Calculated properties

BaHfAsPO8 (Cm) by HSE06 hybrid DFT → computed minimum vertical band gap 6.533 eV